First-principles data

Within HSE06-D3(BJ)//r²SCAN+rVV10, the reaction Si-H* + Hf(NEtMe)4 → Si-Hf(NEtMe)3* + HNEtMe (ligand exchange on a hydrogen-ended surface) on H-terminated Si(111) with one H per top-layer Si atom (1.15 nm² supercell) (remark: not checked against measurements) is found to have a binding energy before reaction (negative if bound) of -0.92 eV, an E(separated products) − E(separated reactants) of -0.30 eV, an energy change from the separated reactants to the separated products, at the energetically preferred site found of -0.64 eV, an E$_{rxn}$ with the gaseous product still adsorbed, relative to the separated reactants of -0.62 eV and an energy of desorption of the gaseous product of 0.32 eV.